First-principles data

When Te7Se5 (space group P1) is calculated with r²SCAN+D3(BJ)-ATM (remark: doubtful: it relaxed to a cell whose proportions differ from the given one's by over 8%), the hole effective mass (harmonic mean over directions) is 0.211 m0 and the alloy formation energy referenced to the P3121 phases of tellurium and selenium is 5.697 meV/atom.